crystal	symmetry	case	functional	density of states N(E) averaged over approximately E_F ± 0.4 eV [states/eV per atom]
Cr3Si-type Nb3Sb	-	-	DFT-r2SCAN	0.667
Al5CuIr4	P4/mmm	gold-for-copper substitution (Au_Cu), 1 in 4	DFT-r2SCAN	0.223